First-principles data

Hf2WVO8 (hafnium tungsten vanadium oxide) (Cmmm), +2% equibiaxial strain in (100), other strain components zero; GGA-PBEsol; electronic DOS in a window of about ±0.4 eV centered on the Fermi energy 0.497 states/eV per atom; spin polarization P close to the Fermi level 58.68 %; maximum site-projected spin moment 1.770 μ_B; strain energy 15.08 meV atom⁻¹; ⟨σ∥⟩ (tension positive) 9.837 GPa
VCo2PdSi2 (vanadium cobalt palladium silicide) (P2_1/m); GGA-PBEsol; electronic DOS in a window of about ±0.4 eV centered on the Fermi energy 0.825 states/eV per atom
Au4Ga4SSe7 (P3m1); DFT-LDA; electronic DOS in a window of about ±0.4 eV centered on the Fermi energy 0.341 states/eV per atom
NbHf3O8 (niobium hafnium oxide) (P2/m); GGA-PBEsol (remark: doubtful); electronic DOS in a window of about ±0.4 eV centered on the Fermi energy 0.271 states/eV per atom